DFT results

Within PBEsol+D3(BJ), Janus SnSSe ((0001) in-plane biaxial strain of -0.5%) is found to have a strain energy per atom of 0.526 meV atom⁻¹ and a direction-averaged in-plane stress σip (positive for tension) of -0.675 GPa.

Within PET-OMat-S+D3(BJ) (machine-learned potential), rhombohedral Cd2SeTe (space group R3m) (+3% equibiaxial strain in (0001), other strain components zero) is found to have a strain energy per atom of 16.54 meV atom⁻¹ and a direction-averaged in-plane stress σip (positive for tension) of 2.609 GPa.

Within SevenNet-0 (machine-learned potential), Fe4AsP (space group P4mm) (-1.2% biaxial strain in the (001) plane) is found to have a strain energy per atom of 1.896 meV atom⁻¹ and a direction-averaged in-plane stress σip (positive for tension) of -2.175 GPa.

orthorhombic TiTaSiGe (space group Pmmm) ((001) in-plane biaxial strain of +2%) was studied in PET-OMat-S (machine-learned potential), where its strain energy per atom equals 4.487 meV atom⁻¹ and its direction-averaged in-plane stress σip (positive for tension) equals 2.270 GPa.

Within DFT (PBE), monoclinic GeSi2 (space group C2/m) (-3% [100] uniaxial strain) is found to have a strain energy per atom of 8.613 meV atom⁻¹ and a stress along the uniaxial loading direction (positive for tension) of -4.259 GPa.

monoclinic Hf2N2O (space group Cm) (+4.5% shear deformation between [010] and [100]) was studied in PET-OMAD-S (machine-learned potential), where its strain energy per atom equals 10.25 meV atom⁻¹ and its stress in shear equals 6.344 GPa.

Within MACE-MPA-0+D3(BJ) (machine-learned potential), BaLaGaO4 (space group I4mm) (-1.5% uniaxial strain along [001]) is found to have a strain energy per atom of 1.575 meV atom⁻¹ and a stress along the uniaxial loading direction (positive for tension) of -2.411 GPa.

hexagonal CsMgCl3 (space group P63/mmc) ((0001) in-plane biaxial strain of -2.4%) was studied in DFT (PBE), where its strain energy per atom equals 4.176 meV atom⁻¹ and its direction-averaged in-plane stress σip (positive for tension) equals -0.857 GPa.

YScN2 (space group C2/m) (+1.6% uniaxial strain along [100]) was studied in PW91, where its strain energy per atom equals 3.373 meV atom⁻¹ and its stress along the uniaxial loading direction (positive for tension) equals 5.108 GPa.

SnSi2O6 (space group C2) (-2.4% biaxial strain in the (010) plane) was studied in DFT (PBE), where its strain energy per atom equals 5.363 meV atom⁻¹ and its direction-averaged in-plane stress σip (positive for tension) equals -2.283 GPa.

orthorhombic CdZnSnO4 (space group Imma) ((010) in-plane biaxial strain of -1.6%) was studied in PET-MAD-S 1.6 (machine-learned potential), where its strain energy per atom equals 4.791 meV atom⁻¹ and its direction-averaged in-plane stress σip (positive for tension) equals -3.805 GPa.

Within PET-OMAD-S (machine-learned potential), orthorhombic Ca5Ga2As6 (space group Pbam) (+2.4% equibiaxial strain in (100), other strain components zero) is found to have a strain energy per atom of 10.32 meV atom⁻¹ and a direction-averaged in-plane stress σip (positive for tension) of 2.826 GPa.

Within DFT (PBEsol), trigonal Y3C2Br (space group P-3m1) ((0001) in-plane biaxial strain of -0.75%) is found to have a strain energy per atom of 1.853 meV atom⁻¹ and a direction-averaged in-plane stress σip (positive for tension) of -1.731 GPa.

hexagonal SiSn (space group P63mc) (+1% [1-100] uniaxial strain) was studied in DFT (PBEsol), where its strain energy per atom equals 0.863 meV atom⁻¹ and its stress along the uniaxial loading direction (positive for tension) equals 0.980 GPa.

Within PBE+D3(BJ), monoclinic AlPS2Te2 (space group C2) ((001) in-plane biaxial strain of -1.5%) is found to have a strain energy per atom of 0.881 meV atom⁻¹ and a direction-averaged in-plane stress σip (positive for tension) of -0.313 GPa.

Within Tersoff (force field), tetragonal GeSi7 (space group P-4m2) (-3% equibiaxial strain in (001), other strain components zero) is found to have a strain energy per atom of 25.98 meV atom⁻¹ and a direction-averaged in-plane stress σip (positive for tension) of -7.268 GPa.